Simulation summary

We ran HSE06 + spin-orbit coupling on GaAs0.1875Sb0.8125/GaAs0.5625Sb0.4375 on InP(001) and found that its conduction band discontinuity ΔEc (positive if higher in GaAs0.5625Sb0.4375) is -0.253 eV, its valence band discontinuity ΔEv (positive if higher in GaAs0.1875Sb0.8125) is 0.313 eV, its calculated Eg(GaAs0.1875Sb0.8125) is 0.630 eV and its calculated Eg(GaAs0.5625Sb0.4375) is 0.690 eV.

We ran HSE06 + spin-orbit coupling on the GaAs/In0.125Al0.1875Ga0.6875As0.875P0.125 heterojunction, pseudomorphic on GaAs(001) and found that its conduction band discontinuity ΔEc (positive if higher in In0.125Al0.1875Ga0.6875As0.875P0.125) is 0.100 eV, its valence band discontinuity ΔEv (positive if higher in GaAs) is 0.113 eV, its calculated Eg(GaAs) is 1.304 eV and its calculated Eg(In0.125Al0.1875Ga0.6875As0.875P0.125) is 1.517 eV.

We ran HSE06 + spin-orbit coupling on the Al0.6875In0.3125Sb/Ga0.375In0.625As heterojunction, pseudomorphic on GaSb(001) and found that its conduction band discontinuity ΔEc (positive if higher in Ga0.375In0.625As) is -1.358 eV, its valence band discontinuity ΔEv (positive if higher in Al0.6875In0.3125Sb) is 0.306 eV, its calculated Eg(In0.3125Al0.6875Sb) is 1.220 eV and its calculated Eg(In0.625Ga0.375As) is 0.168 eV.

We ran HSE06 + spin-orbit coupling on the Al0.625In0.375Sb/InAs heterojunction, pseudomorphic on InAs(110) and found that its conduction band discontinuity ΔEc (positive if higher in InAs) is -1.097 eV, its valence band discontinuity ΔEv (positive if higher in Al0.625In0.375Sb) is 0.567 eV, its calculated Eg(In0.375Al0.625Sb) is 0.830 eV and its calculated Eg(InAs) is 0.300 eV.